First-principles data

Crystal; Space group; Functional; Result
tetragonal Rb2TiClBr5; I4mm, No. 107; DFT-PBEsol; "shear modulus (Hill average) 6.71 GPa; Young's modulus (Hill average) 17.20 GPa; elastic constant C11 23.48 GPa; elastic constant C12 5.77 GPa; elastic constant C13 10.27 GPa"
trigonal Mg2Y3Tl; P-3m1, No. 164; SevenNet-l3i5 (machine-learned potential); "shear modulus (Hill average) 15.81 GPa; Young's modulus (Hill average) 42.58 GPa; elastic constant C11 74.85 GPa; elastic constant C12 36.93 GPa; elastic constant C13 26.93 GPa; elastic constant C33 84.20 GPa"